compound; space group; system; method; remark; result; experiment
MgBi2O4; C2/m; As substituting for O (next to 1 Bi and 2 Mg), 1 in 16; PBEsol+SOC; -; "net spin moment of the cell 0.987 μB; largest spin moment on one atom 0.293 μB; largest orbital moment on one atom, in size 0.002 μB"; -
Pt6AuCu5; Immm; (010) face, slab thickness = 10.9 Å; HSE06; -; work function 5.31 eV; -
TiO2; C2/c; -; PBEsol; -; "density 2.350 g/cm³; mean distance to the nearest neighbour 1.807 Å; lattice constant a 15.76 Å; lattice constant b 5.542 Å; lattice constant c 10.07 Å; β of the conventional cell 129.7 °"; TiO2 (rutile, P42/mnm): density 4.17 g/cm³
Pd5CuGa6; C2/m; neutral palladium monovacancy (site 2 of 3), 36-site supercell; r2SCAN+SOC; -; density of states within about 0.4 eV of the Fermi level 0.285 states/eV per atom; -
TiCrAs; P-62m; (10-10) face, slab thickness = 5.7 Å; r²SCAN; doubtful; work function 4.06 eV; -
Y2Au2Pb; P42/mnm; (100) face, slab thickness = 4.0 Å; r²SCAN; -; surface energy 1.08 J/m2; -
orthorhombic calcium zirconate; -; tantalum at the calcium position, 25% Ta-doped; PBEsol; doubtful; "net spin moment of the cell 0.095 μB; largest spin moment on one atom 0.021 μB"; -
Y3Sc3In2N8; Pm; neutral In vacancy (site 2 of 2), 32-atom cell, from the pure elements; r²SCAN; -; formation energy 5.60 eV; -
FeRh5Ga4; P4/mmm; -; PET-OMat-S (machine-learned potential); -; "shear modulus (Hill average) 64.52 GPa; Young's modulus (Hill average) 172.6 GPa; elastic constant C11 241.8 GPa; elastic constant C12 144.5 GPa; elastic constant C13 145.6 GPa; elastic constant C33 242.0 GPa"; -
Zr4AgZn; P4/mmm; (110) face, slab thickness = 9.2 Å; BEEF-vdW; -; density of states within about 0.2 eV of the Fermi level 1.268 states/eV per atom; -
IrCoCu2Al6; P3m1; -; mBEEF; -; formation energy -0.55 eV/atom; -
ThNF; R-3m; (10-10) surface, 3.4 Å film; PBEsol; -; surface energy 1.32 J/m2; -